Calculations on CdCuCoF₆ in P-31c with PBE+U yield a formation enthalpy of -2.19 eV atom⁻¹.